We ran r2SCAN+SOC on rhombohedral La2PtS [R-3m] (at the lattice parameters of La2PtSe) and found that its density of states within about 0.2 eV of the Fermi level is 0.577 states/eV per atom and its mean Fermi velocity is 2.176 10⁵ m/s.
We ran DFT (LDA) on monoclinic Sr2N2Cl [C2/c] and found that its density of states within about 0.2 eV of the Fermi level is 0.460 states/eV per atom.
We ran DFT-r2SCAN on rhombohedral In3AlSb2As2 [R3m] (ε_biax = +2.4% in the (0001) plane, all other strains zero) and found that its density of states within about 0.2 eV of the Fermi level is 0.030 states/eV per atom, its energy relative to the unstrained cell is 12.63 meV/atom and its mean in-plane stress, positive in tension is 2.636 GPa.
When tetragonal ZrPd2Ag [I4/mmm] is calculated with DFT-HSE06, the density of states within about 0.2 eV of the Fermi level is 0.332 states/eV per atom and the mean Fermi velocity is 6.214 10⁵ m/s.
We ran DFT-PBEsol on orthorhombic BaSr3SiGe3 [Pmm2] and found that its density of states within about 0.2 eV of the Fermi level is 0.349 states/eV per atom.
When orthorhombic MnAs2 [Pnnm] is calculated with DFT-HSE06, the density of states within about 0.2 eV of the Fermi level is 0.212 states/eV per atom, the spin polarisation near the Fermi level is 34.87 % and the largest spin moment on one atom is 4.434 μB.
When WNbMo6 [Amm2] is calculated with AM05, the density of states within about 0.2 eV of the Fermi level is 0.568 states/eV per atom.
We ran DFT (LDA) on tetragonal LaTi2Si2N [I4/mmm] and found that its density of states within about 0.2 eV of the Fermi level is 0.933 states/eV per atom.
When tetragonal LaIr2B2N [I4/mmm] is calculated with DFT-r2SCAN, the density of states within about 0.2 eV of the Fermi level is 0.164 states/eV per atom, the Drude plasma energy (mean over directions) is 3.644 eV, the Drude plasma energy (in the basal plane) is 3.547 eV, the Drude plasma energy (along c) is 3.832 eV, the resistivity times mean free path, ρλ (mean over directions) is 25.60 10⁻¹⁶ Ω m² and the resistivity times mean free path, ρλ (in the basal plane) is 26.64 10⁻¹⁶ Ω m².
When TiMo2B4 [Immm] is calculated with DFT-r2SCAN, the density of states within about 0.2 eV of the Fermi level is 0.349 states/eV per atom.
We ran LDA (VWN) on Li2PtSb [F-43m] and found that its density of states within about 0.2 eV of the Fermi level is 0.302 states/eV per atom and its mean Fermi velocity is 8.273 10⁵ m/s.
We ran optPBE-vdW on monoclinic InHgBi2As2 [Pm] and found that its density of states within about 0.2 eV of the Fermi level is 0.449 states/eV per atom.